DFT results

1. Ti₂W (space group I4/mmm), (110)-oriented surface, 11.3 Å thick film: PBEsol E_vac − EF 4.63 eV
2. SrMg₅Se₅S (space group Cm): PBEsol orientationally averaged effective hole mass (harmonic average) 0.409 mₑ, mixing enthalpy with respect to C2/m SrMg₅Se₆ and C2/m SrMg₅S₆ 5.660 meV atom⁻¹
3. Ta₃In (space group Pm3̄n), Cd_In, 1/8 substitution: MACE-MPA-0 (machine-learned potential) energy of substitution 0.38 eV
4. GdTi₂Ir₂ (space group Fmmm): PBEsol polycrystalline longitudinal sound velocity 4.245 km s⁻¹, shear sound speed (polycrystalline) 1.779 km s⁻¹, θD^el 225.0 K
5. RhCu₂Al₃ (space group P3̄m1), (112̄0)-oriented surface, 4.2 Å thick film: r2SCAN E_vac − EF 4.81 eV
6. Zr₄NiCu (space group I422), Hf_Zr, 1/16 substitution: r2SCAN unit-cell parameter a 6.565 angstrom, cell parameter along the c axis 5.180 angstrom, average nearest-neighbor distance at the 15-coordinate dopant site 3.163 angstrom, ΔV/V (per-atom volumes) -0.198 %
7. Sc₂Se₃ (scandium sesquiselenide) (space group R3̄): HSE06 computed largest eigenvalue gap in the neighborhood of the Fermi level 1.849 eV, computed HOMO-LUMO energy gap ΔEHL 1.849 eV; vs lab value: Sc2Se3 (Fddd): band gap = 2.13 eV
8. SrPdIn (space group Pnma), (001)-oriented surface, 4.2 Å thick film: vdW-DF-cx (remark: doubtful) DOS near EF (about ±0.2 eV) 0.667 states/eV per atom
9. AcFBrI, neutral I-on-Br antisite in a sheet, 36-atom cell: vdW-DF2 computed largest eigenvalue gap in the neighborhood of the Fermi level 3.626 eV, computed HOMO-LUMO energy gap ΔEHL 3.626 eV
10. AgAlS₂ (silver thioaluminate) (space group P3m1), Sb_Al, 1/9 substitution: r2SCAN unit-cell parameter a 3.573 angstrom, cell parameter along the c axis 6.836 angstrom, average nearest-neighbor distance at the 6-coordinate dopant site 2.677 angstrom, ΔV/V (per-atom volumes) 2.963 %
11. alpha-MgCl2 (space group R-3m): PBEsol+D3 orientationally averaged effective hole mass (harmonic average) 1.069 mₑ
12. CuBiSeTe (space group R3̄m), two-dimensional structure, 2 layers thick: HSE06+D3 nearest-neighbor distance averaged over all atoms 2.720 angstrom, separation of the outermost nuclei along the surface normal 24.67 angstrom, average layer spacing d_avg 13.87 angstrom
13. NiAlGe (space group F4̄3m), (110)-oriented surface, 9.9 Å thick film: HSEsol (remark: doubtful) DOS near EF (about ±0.2 eV) 0.236 states/eV per atom
14. CsLi₂YBr₆ (space group P1), Cd_Li (site 2 of 2), 1/6 substitution: HSE06 energy of substitution 2.97 eV
15. BaSn2O3 (space group Pca21), neutral O vacancy (site 2 of 3), 24-atom cell: PBEsol mean outward relaxation of the nearest neighbours around the defect -0.059 angstrom, maximum atomic displacement in the host lattice 0.393 angstrom
16. MnCu₃N (space group Pm3̄m): SCAN computed bandgap energy 0.00 eV
17. Ra2TlTaO6 (space group Fm-3m), (110) surface, 12.0 Å film: PBEsol electron affinity χ 5.09 eV
18. ZrTe₂ (zirconium(IV) telluride) (space group C2/m), Bi_Te, 1/24 substitution: HSE06+D3(BJ) DOS near EF (about ±0.4 eV) 0.249 states/eV per atom
19. Na₂AgPO₄ (space group I4̄2m): HLE17 computed lowest direct bandgap 4.303 eV
20. AuAg₇ (space group Fm3̄m): HSEsol DOS near EF (about ±0.4 eV) 0.234 states/eV per atom
21. Ta5Pt (space group C2/m): EAM (force field) lowest zone-center optical phonon frequency (negative if imaginary) 68.79 cm-1
22. LaNiCu2 (space group P-1), (001) surface, 12.0 Å film: HSE06 (remark: doubtful: it includes the strain energy of another functional's geometry) specific surface energy 1.15 J m⁻²
23. Zn₂SnSiN₄ (space group I4̄), neutral Zn_Si, supercell of 40 atoms: r2SCAN mean outward relaxation of the nearest neighbours around the defect 0.214 angstrom, maximum atomic displacement in the host lattice 0.216 angstrom
24. Ca₆Pt₅Ag, (010) surface slab, slab thickness ca. 7 Å, Miller indices {110} in the underlying cubic lattice, Mg substitution at the outermost Ca positions: MVS (remark: doubtful) E_vac − EF 4.14 eV